Simulation summary

Q: What does transition-state theory on HSE06-D3(BJ)//r²SCAN+rVV10 (no better than guessing on published processes) give for the initial uptake of methylsilane with no inhibitor on clean silicon (100) with p(2×2) buckled dimers versus amorphous Al2O3 with OH groups at a density of 7.2 nm⁻² (precursor partial pressure 10 Pa) (remark: r2SCAN+rVV10 missed its lab check on sticking probabilities; first steps on ideal surfaces, not a film's selectivity; one patch of a glass that a learned potential made; the slab has a lower form; this approach missed its lab check on selectivity; uptake on Al2O3 may be too high; uptake on bare Si may be too low)?
A: The log10 of the ratio of the uptake rate on bare Si to that on Al2O3 at 400 °C is 5.4 and the log10 of the ratio of the uptake rate on bare Si to that on Al2O3 at 500 °C is 4.8.